First-principles data

formula & space group & case & method & ΔHf [eV per atom] & observed \\
\hline
ZnMn4O5 & I-4, no. 82 & - & r2SCAN+U & -1.90 & - \\
Mn3Ni24Ge5 & Pm-3m, no. 221 & - & r2SCAN meta-GGA & -0.20 & - \\
chromium(II) selenide (CrSe) & I4/mmm, no. 139 & - & HSE06 hybrid DFT & -0.68 & - \\
AuSnBO4 & P21/c, no. 14 & - & r2SCAN+rVV10 & -1.68 & - \\
SnGeC & Cmmm, no. 65 & - & r2SCAN meta-GGA & 0.10 & - \\
W3OsC4 & P-6m2 & - & r2SCAN meta-GGA & 0.03 & - \\
LaGaO2 & P21, no. 4 & - & r2SCAN meta-GGA & -2.72 & - \\
Ca2MgO3 & Imm2, no. 44 & - & r2SCAN meta-GGA & -3.07 & - \\
HfCu2 & I4/mmm & no spin & r2SCAN meta-GGA & -0.12 & - \\
Co3Pt2O7 & P-3c1, no. 165 & - & r2SCAN meta-GGA & -0.93 & - \\
PdSiS3 & C2/m, no. 12 & - & rev-vdW-DF2 & -0.56 & - \\
MgSn2Sb2 & C2 & - & r2SCAN meta-GGA & -0.17 & - \\
Nb5Ge4 & Pnma, no. 62 & - & r2SCAN meta-GGA & -0.45 & - \\
Na4AlNH4 & R3m & - & r2SCAN+rVV10 & -0.53 & - \\
Cu15O12(AsO4)2 & P-1, no. 2 & - & r2SCAN meta-GGA & -0.79 & - \\
MoReC & Pna21, no. 33 & - & r2SCAN meta-GGA & 0.08 & - \\
BeVS3 & C2221, no. 20 & - & r2SCAN+rVV10 & -0.78 & - \\
Zr3CO4 & C2/m, no. 12 & - & r2SCAN+rVV10 & -3.02 & - \\
Sc6TcO12 & R-3, no. 148 & - & r2SCAN meta-GGA & -3.34 & - \\
LaAu2InO4 & P-1, no. 2 & - & r2SCAN meta-GGA & -1.75 & - \\
Sc3MoO6 & R-3, no. 148 & - & r2SCAN+U & -3.42 & - \\
BiTa2S7 & P-1, no. 2 & - & r2SCAN+rVV10 & -0.78 & - \\
rock-salt yttrium antimonide & Fm-3m, no. 225 & - & r2SCAN+rVV10 & -1.41 & formation enthalpy = -50 kcal/mol (NaCl type) \\
YHfSnN3 & P3m1, no. 156 & - & r2SCAN+rVV10 & -1.34 & - \\
Ti4Mn4Al & Pmma, no. 51 & - & r2SCAN meta-GGA & -0.20 & - \\
Y2Te2S & Pnma, no. 62 & - & r2SCAN+rVV10 & -1.85 & - \\
CaNiSnN2 & C2/m & - & r2SCAN meta-GGA & -0.30 & - \\
ScMg3TiSb4 & P21/m, no. 11 & - & r2SCAN+rVV10 & -0.59 & - \\
NaReSiO6 & P-1, no. 2 & - & r2SCAN meta-GGA & -2.29 & - \\
Ga8PbAs6Te & F-43m, no. 216 & - & r2SCAN meta-GGA & -0.29 & - \\
Hf2TiN4 & C2/m, no. 12 & - & r2SCAN meta-GGA & -1.80 & - \\
Mn4Co4C & I4/mmm, no. 139 & - & r2SCAN meta-GGA & -0.09 & - \\